Crystal, Space group, System, Functional, Result
orthorhombic RuN2, "Pnnm, #58", uniaxial strain ε = +4.5% along [001], PBEsol+DMFT, largest lasting moment of a d shell in the paramagnet 0.167 μB; largest instantaneous moment of a d shell 1.470 μB; mass enhancement of the quasiparticles 1.217
hexagonal La2YScO6, "P-6m2, #187", -, r²SCAN, density 4.282 g/cm³; mean distance to the nearest neighbour 2.264 Å; lattice constant a 6.070 Å; lattice constant c 6.169 Å; mean distance from Y to its 6 nearest neighbours 2.275 Å; mean distance from Sc to its 6 nearest neighbours 2.215 Å